First-principles data

rev-vdW-DF2//r²SCAN+rVV10 gives the reaction HBr(g) → HBr(surface, split or whole) on initially bare hexagonal La2O3(0001), after adsorbing 5.8 HBr per nm² (1.20 nm² cell) (remark: not checked against measurements; a rebuilt layer, which a real surface needn't reach) an integral reaction energy at this coverage, averaged from zero coverage of -1.99 eV and an average reaction energy from 3.3 per nm² to this coverage of -1.76 eV. RPBE on r²SCAN geometries predicts that vacancy-mediated potassium diffusion in cubic ScAl [Pm-3m] (replacing aluminum, with an aluminum-site vacancy as its partner) (remark: not checked against measurements; a lower resting form in this method isn't counted) has a vacancy–solute binding energy, positive for attraction of 0.40 eV. PBEsol on HSE06 geometries predicts that the Ag_Si defect in zincblende Si0.5Ge0.5 [F-43m] (an ordered alloy, charge -1, spin 1, about C3v symmetry, nucleus: Ge with 3 Si at 2.36 to 2.37 Å and 1 Ag at 2.44 Å, 2.44 Å from the atom with the most spin) (remark: the ground state is unsure; rough, as it's sensitive to the k-mesh; the isotropic part lacks core polarization) has an isotropic ⁷³Ge hyperfine constant of 3.94 MHz and an anisotropic ⁷³Ge hyperfine coupling constant b (A∥ = a + 2b) of 0.16 MHz. RPBE//r²SCAN+rVV10 predicts that the etch reaction CuCl(s) + C2H6(g) → Cu(C2H5)(g) + HCl(g) of bulk solid phase of CuCl [F-43m] (remark: only r2SCAN+rVV10 has a lab check's verdict) has an overall reaction energy, normalized per atom removed of 2.67 eV. r²SCAN molecular dynamics predicts that the recoil ejection of C from the surface of 4H-SiC(0001), with one H on each top Si atom (kick 25° from the outward normal at a random open azimuth to the C atom, which has 4 C-Si bonds to the surface and lies 2.10 Å below the highest atom, 0.98 nm² cell at 0 K, one trajectory after a recoil of 19.69 eV) has a C restoring force (t = 3.64 fs) of 5.64 eV/Å, a C restoring force (t = 7.17 fs) of 3.88 eV/Å, a C restoring force (t = 10.47 fs) of 5.37 eV/Å, a C restoring force (t = 14.91 fs) of 4.74 eV/Å, a C restoring force (t = 20.56 fs) of 4.23 eV/Å and a C restoring force (t = 26.66 fs) of 3.15 eV/Å. PBEsol on r²SCAN geometries predicts that vacancy-mediated beryllium diffusion in cubic OsAl [Pm-3m] (replacing osmium, with an osmium-site vacancy as its partner) (remark: not checked against measurements) has a vacancy–solute binding energy, positive for attraction of 0.30 eV. HSE06 on r²SCAN geometries gives an O atom (bonded to 1 In, 1 Ga and 1 Zn; 3.82 Å from the defect) at interstitial H (charge +1; as a hydroxyl; nearest metals Ga at 2.4 Å, In at 2.7 Å, Ga at 3.0 Å, Zn at 3.1 Å and Ga at 3.4 Å) in a-In–Ga–Zn–O with cation ratio In:Ga:Zn = 1:4:1 (remark: such values missed their lab check; a learned potential made the glass) a ¹⁷O C_Q of 4.73 MHz. RPBE on rescaled r²SCAN geometries gives a free-standing 1.88 nm thick (110) film of PtAl2 [Fm-3m] (9 atomic layers, 300 K, current along [001]) (remark: not checked against measurements) a ballistic conductance per unit width G/W of 17.8 G₀/nm, a ballistic conductance normalised to cross-sectional area of 0.724 ×10¹⁵ S/m², a ballistic conductance per unit area normalised by its bulk value of 0.805 and a fraction of bulk conductivity at the same constant scattering time of 0.590. RPBE//rev-vdW-DF2 predicts that the reaction Ni(dmap)2* → Ni(dmap)* + dmap* on Al-terminated NiAl(100) (dmap: 1-dimethylamino-2-propoxide) (remark: this method puts whole depositions too far uphill; a bond is so stretched that an adsorbate may be little more than its pieces) has a Δ_rE for separately adsorbed species of -0.98 eV. ωB97M-V/SMD//B3LYP-D4 predicts that the third transition state in the aqueous cleavage of the Si-N bond of Si(OSiH3)3-NHSiH3 (a cluster model of silicon oxynitride) by water (helped by NH3) (3 further explicit waters, etchant at 1 mol/L, associative path; at this point: H transfer) has a Wiberg bond index of the Si–N bond to the leaving group of 0.57, a charge of the central Si in Knizia's intrinsic atomic orbital scheme of 1.83 e and an IAO atomic charge on the departing N atom of -1.02 e. HISS predicts that amorphous indium silicon zinc oxide (In:Si:Zn = 3:1:2 in atomic ratio) with interstitial hydrogen (sample mean, E_F at the conduction-band edge, referenced to ½H2) (remark: a learned potential made the glass; not checked against measurements) has a formation energy at the most stable site in charge state +1 of -0.73 eV and a minimum formation energy across sites in the -1 charge state, excluding non-hydride configurations at -1 of 0.03 eV. ωB97M-V//r²SCAN+rVV10 gives the reaction CH3* + H* → CH4(g) (recombinative desorption) at the two atoms of one dimer (C-CH3 and C-H) on otherwise H-covered diamond(001)-2×1 (1.01 nm² cell) (remark: not checked against measurements) a ΔE_rxn (separated products) of 3.16 eV, a reaction energy ΔE before by-product desorption, products adsorbed of 3.01 eV and an energy required to desorb the gaseous product of 0.16 eV. HSE06 hybrid DFT predicts that S on O's site next to S on O's site in α-quartz SiO2 [P3221] (charge +1, spin 1/2, about C2 symmetry, nucleus: O with 2 Si at 1.61 to 1.62 Å, 3.38 Å from the atom with the most spin, mean of 2 alike) has a Fermi contact hyperfine coupling a_iso of ¹⁷O of -2.70 MHz, a uniaxial hyperfine constant b of the oxygen-17 nucleus (A∥ = a + 2b) of -0.74 MHz, an eQV_zz/h at the ¹⁷O nucleus of -5.37 MHz, a nuclear quadrupole coupling asymmetry η of 0.26, a net unpaired spin inside the atomic Voronoi polyhedron of 0.007 electrons and a p contribution to the site's PAW-sphere spin magnetisation of 0.003 electrons. HSE06 hybrid DFT predicts that B_Mg–Vac_Mg in cubic MgO [Fm-3m] (charge 0, spin 1/2, about Cs symmetry, nucleus: Mg with 6 O at 2.03 to 2.14 Å, 2.14 Å from the atom with the most spin, mean of 2 alike, the lower in isotropic coupling's size of 2 such) (remark: HSE06, which gave the structure, may spread the hole too far; the isotropic part lacks core polarization) has a ²⁵Mg A-tensor eigenvalue closest to zero of 1.40 MHz, a principal value of A(²⁵Mg) with the second-largest magnitude of 2.07 MHz and a principal value of A(²⁵Mg) with the greatest magnitude of 2.12 MHz. binary-encounter-Bethe (BEB) theory on G0W0 levels//ωB97X-D3(BJ) gives gaseous Si(vinyl)F2 (name: difluoro(vinyl)silicon) (remark: this method missed its lab check) a maximum total ionisation cross section by electron impact of 9.76 Å². rev-vdW-DF2 predicts that the band of the antisymmetric Ga-C stretch of CH3 bonded to Ga (one mode per cell) at the reacting site before the step O-GaMe2* + H2O → O-GaMe(OH)* + CH4 (earlier: GaMe3 binds at O-H and loses Me as CH4) on amorphous InGaZnO4 surface carrying 6.9 × 10¹⁴ OH/cm² (supercell cross-section 1.2 nm²) (remark: one small patch, and a learned potential made the glass) has an avg. bond length (stretching bonds) of 1.965 Å. r²SCAN ΔSCF gives a Zn atom (neighbours O at 1.95, 1.98, 2.06, 2.10 and 2.44 Å; nearest metal Zn at 2.98 Å; 3.72 Å from the defect) at interstitial H (charge +1; as a hydroxyl; nearest metals Ga at 2.4 Å, Ga at 2.5 Å, Ga at 2.6 Å, Zn at 2.9 Å and Zn at 3.1 Å) in amorphous Ga-Zn oxide (Ga:Zn = 1:1) (remark: not checked against measurements; a learned potential made the glass; includes a lasting rearrangement of the glass; without the cell's charged background, about 0.2 eV higher per unit of positive charge) a Zn 2p binding energy relative to the average for zinc in the defect-free film of -0.04 eV. r²SCAN with semicore states gives a Zn atom (bonded to 4 O at 1.89 to 2.11 Å) in a-In–Ga–Zn–O with cation ratio In:Ga:Zn = 1:3:2 (undefected host, quenched structure no. 8) (remark: such values missed their lab check; a learned potential made the glass) a ⁶⁷Zn NQCC (C_Q) of -23.9 MHz. HSE06 hybrid DFT predicts that a Si atom (bonded to 1 O at 1.69 Å, 1 N at 1.75 Å and 2 Si at 2.33 to 2.36 Å; bonded to the added O; 1.2 Å into the Si from the interface) at a regular Si-Si bond with added H and OH (charge 0; 1.0 Å into the Si from the interface) in a stack of crystalline Si(001) with a nitrided SiO2 overlayer (remark: one small model of the interface) has an IAO-derived net atomic charge q(Si) in the ground state of 0.90 e. ωB97X-D3(BJ) predicts that the gas-phase ligand exchange Ru(acac)2(CO)2 + AlH3 → RuH(acac)(CO)2 + AlH2(acac) (acac: acetylacetonate) has a reacting Ru-O bond length in reactant 1 of 2.05 Å, a Mayer bond order of the first reactant's reacting ruthenium–oxygen bond of 0.96, a Hirshfeld charge of Ru in the first reactant of 0.45 e, a length of the reacting Al–H bond in the second reactant of 1.59 Å, a Mayer bond order (MBO) of the reactive Al–H bond in the second reactant of 0.95 and a Hirshfeld charge of the aluminum atom in the second reactant of 0.49 e. transition-state theory on r²SCAN+rVV10 gives the reaction Si-CH3 + H2S → Si-SH + CH4 of one molecule with one Si-CH3 bond in carbon-doped oxide (SiCOH) with one CH3 per Si (amorphous Si22C22O33H66 model) (for one 1.84 Å Si–C bond selected for low transition-state energy, attacked Si coordinated by 3 O and 1 C, leaving C by 3 H and 1 Si, at 111°, 111° and 112° to the breaking bond) (remark: not checked against measurements; the glass is a bond-switching model; may be several orders of magnitude too high; no tunnelling or back reaction) a log₁₀ k (k in s⁻¹, from the reactant complex, 25 °C) of -26.8 and a log₁₀ of the pseudo-first-order rate constant per bond in s⁻¹, in equilibrium with gas at 1 bar and 25 °C of -27.2. DD-r²SCAN predicts that the Bi_Ga defect in zincblende GaAs [F-43m] (most stable configuration of each charge state) has an isotropic elastic dipole in charge state +2 with the Fermi level at the VBM (positive for lattice expansion) of 9.9 eV. BEEF-vdW on rescaled rev-vdW-DF2 geometries gives Mg in place of one Sc atom in the top plane of the Sc-terminated ScSi(010) surface (axes c < a < b) (remark: the same calculation in rev-vdW-DF2 missed its lab check on pure metals; reference state: run without spin, though it may be magnetic) a segregation energy ΔE_seg referenced to a like site 4.8 Å beneath the surface (negative values favour this site) of -0.49 eV. rev-vdW-DF2 predicts that the dissociation of adsorbed AlHF2 into adsorbed AlHF and F on the Al/Ru-terminated RuAl(110) surface (remark: this method missed its lab check; the top lies below the separated reactants or products) has a forward activation barrier from the adsorbed reactant of 0.49 eV and an E_TS − E(gas-phase reactant) of -2.21 eV. r²SCAN+rVV10//rev-vdW-DF2 gives the reaction H2O2* → 2 OH* on Ir(111) precovered with 1.9 (EtCp) per nm² (1.61 nm² cell) (remark: the same calculation in rev-vdW-DF2 missed its lab check on clean surfaces' barriers; any barrier to entering the layer is left out) an E_TS − E(gas-phase reactant) of -0.82 eV. r²SCAN ΔSCF on HSE06 geometries gives an O atom (bonded to 1 H at 0.98 Å, 2 Al at 1.97 to 2.08 Å and 1 Ga at 1.98 Å; bonded to the added H; 0.8 Å into the amorphous Al2O3 from the interface at the Ga face (0001) of GaN) at an O vacancy with added 2 H (charge +2; 0.9 Å into the amorphous Al2O3 from the interface at the Ga face (0001) of GaN) in a stack of Al2O3 film on the GaN(0001) substrate (remark: atoms' shifts narrowly missed their lab check; one small model of the interface; the glass has partly ordered) an O 1s binding energy shift with respect to the same atom without the defect of 3.39 eV. DFT (PBEsol) predicts that ZrO2 + 12.5 at.% Al (cation basis), orthorhombic Pbca, antipolar, with 3.12% of O sites empty to balance the dopant charge (lattice-matched to the polar phase's (001) plane under -2% biaxial strain, own minimum-energy orientation, cation disorder from a single Zr28Al4O62 SQS) (remark: not checked against measurements; the polar phase is strongly distorted) has a relative energy with respect to the ferroelectric Pca2_1 film of 10.5 meV per formula unit. r2SCAN meta-GGA gives boundary diffusion of Ni in hcp Ru along the (11-24)[1-100] symmetric tilt boundary (remark: this method missed its lab check) an activation energy Q for diffusion parallel to [1-100], incl. any defect formation of 2.48 eV, an activation energy Q for diffusion parallel to [22-4-3], incl. any defect formation of 2.16 eV, a change in diffusion activation energy from bulk to boundary (direction of lowest activation energy) of -2.66 eV and a lowest grain-boundary diffusion activation energy relative to bulk, including the segregation energy of -3.02 eV. RPBE gives a near-interface O dangling bond back-bonded to two Al for amorphous Al2O3 on monolayer WSe2 (1.3 Å into the amorphous Al2O3 from interface 1, total charge 0, reaction: O-H + H′2 → O-H′ + HH′) (remark: one path at one site in one model; not checked against measurements) an E(initial) w.r.t. isolated passivated site (q = 0) + gas-phase H2 of 0.79 eV, a TS energy vs. isolated neutral passivated site + H2(g) of 1.60 eV and a final-state energy relative to the isolated neutral passivated site and gas-phase H2 of 0.79 eV. LAK on r²SCAN geometries gives an O atom (of a hydroxyl; neighbours In at 2.17 Å (which has 6 O), In at 2.40 Å (5 O), In at 2.47 Å (6 O); H at 0.972 Å; 0.97 Å from the defect) at an O vacancy holding two H (charge +2; as one H on metal and a hydroxyl; the missing O was bonded to 2 In and 1 Ga; nearest metals Ga at 1.8 Å, In at 2.3 Å, In at 2.9 Å, In at 3.7 Å and Ga at 3.7 Å) in amorphous In-Ga mixed oxide with a molar In-to-Ga ratio of 1:1 (remark: such values missed their lab check; a learned potential made the glass) a ¹⁷O C_Q of -6.20 MHz and an asymmetry parameter of the nuclear quadrupole interaction of 0.52. LAK on r²SCAN geometries gives GaP (space group F-43m) doped with 7.7×10²⁰ cm⁻³ Al occupying 3.12% of the Ga sublattice (periodically doped with neutral impurities, r2SCAN cell parameters from before doping, excluding SOC) (remark: not checked against measurements) a VBM shift upon doping, with host-core alignment of -0.015 eV, a retained spectral weight at the valence band maximum (VBM) of 100 %, an Al contribution to the valence band maximum of 0.4 %, a conduction-band shift ΔE_c relative to the undoped crystal, aligned at the host cores of -0.009 eV, a spectral weight retained by the conduction band edge of 99 % and an Al contribution to the conduction band minimum of 1.2 %. LC-ωPBE-D3(BJ)/SMD//B3LYP-D4 predicts that HF/HCl attack on the Si–N bond of Si(OSiH3)2(NH2)–NHSiH3 (SiON cluster model) in water (3 additional explicit water molecules, 1 M preassociated etchant, associative pathway) (remark: this method missed its lab check) has a Gibbs energy ΔG at 25 °C of the third intermediate (an adduct) referenced to infinitely separated reactants of -78.0 kJ/mol, a ΔG_TS4 relative to the sum of the isolated reactants (Si-N scission, T = 25 °C) of -39.5 kJ/mol and a G(product complex) − G(separated reactants) at 25 °C of -100.4 kJ/mol.